Calculated properties

We ran r2SCAN on one Fe interstitial in organosilicate glass (SiCOH) with one CH3 per Si (net charge +1, mean of the cells) (remark: the glass is a bond-switching model) and found that its Q_Bader(Fe) at the initial minimum of the migration path is 0.86 e, its M_tot at the migration IS is 3 μB, its first-neighbor distance of Fe at the starting point of the migration path is 1.99 angstrom and its deformation energy of the glass, initial site of the hop is 0.64 eV. We ran r2SCAN on Fe on a lattice site (FeOs) in Os in No. 194 and found that its q_Bader(Fe) is 0.57 e, its magnetic moment on the Fe atom is 2.53 μB, its relaxation volume ΔV_rel is -1.9 Å^3 and its minimum Fe-Os distance is 2.66 angstrom.